DFT results

| Crystal | Symmetry | Case | Functional | Remark | Highest saddle-point energy relative to the substitutional solute [eV] |
|---|---|---|---|---|---|
| Zr | P63/mmc | Zn migration by the interstitial mechanism | optB86b-vdW on r2SCAN geometries | the same calculation in r2SCAN missed its lab check; a lower path may be missing | 2.14 |
| Nb | Im-3m | Zn migration by the interstitial mechanism | RPBE on r2SCAN geometries | the same calculation in r2SCAN missed its lab check | 3.09 |